BaSrHf2O6 (space group P4/mmm), +3% shear strain between [110] and [001]; r²SCAN; elastic strain energy 3.738 meV per atom; shear stress τ 2.828 GPa